Simulation summary

| crystal | method | remark | migration barrier of the Cl interstitial or interstitialcy (along [-111]) [eV] | migration barrier of the Cl interstitial or interstitialcy (along [1-45]) [eV] |
|---|---|---|---|---|
| Cl transport along the Σ7 symmetric tilt grain boundary of fcc Cu (boundary plane (321), tilt axis [-111]) | RPBE | the same calculation in r2SCAN missed its lab check; may depend on the cell's width | 0.79 | 0.79 |